{"compound": "water-induced Si–Si backbond rupture in an aqueous medium at a Si(100) site modeled as Si(OH)₂-Si on an edge of a Si10 cage with H termination", "system": "3 further explicit waters, in pure water, direct path with no adduct", "method": "PBE0-D3(BJ)/SMD//B3LYP-D4", "remark": "this method missed its lab check", "Gibbs energy of the reactant complex relative to the separated reactants (25 °C) [kJ/mol]": 5.2, "Gibbs energy of the first transition state relative to the separated reactants (Si-O forms, Si-Si breaks and H transfer, 25 °C) [kJ/mol]": 64.2, "Gibbs energy of the intermediate relative to the separated reactants (with the bond broken and a new group on the center, 25 °C) [kJ/mol]": 51.4, "Gibbs energy of the second transition state relative to the separated reactants (2 H transfers, 25 °C) [kJ/mol]": 53.6, "Gibbs energy of the product complex relative to the separated reactants (25 °C) [kJ/mol]": -66.2}
{"compound": "acid attack by aqueous H₃O⁺ on the silicon nitride model cluster Si(NH₂)(OH)₂-N(SiH₃)₂ with hydrolysis of its Si–N bond", "system": "3 further explicit waters, etchant at 1 mol/L, associative path", "method": "r²SCAN-D4/SMD//B3LYP-D4", "remark": "this method missed its lab check", "Gibbs energy of the reactant complex relative to the separated reactants (25 °C) [kJ/mol]": -12.0, "Gibbs energy of the first transition state relative to the separated reactants (Si-O forms, 25 °C) [kJ/mol]": 5.9, "Gibbs energy of the first intermediate relative to the separated reactants (adduct, 25 °C) [kJ/mol]": -3.7, "Gibbs energy of the second intermediate relative to the separated reactants (adduct, 25 °C) [kJ/mol]": 1.7, "Gibbs energy of the third transition state relative to the separated reactants (H transfer, 25 °C) [kJ/mol]": 16.5, "Gibbs energy of the third intermediate relative to the separated reactants (adduct, 25 °C) [kJ/mol]": -11.5}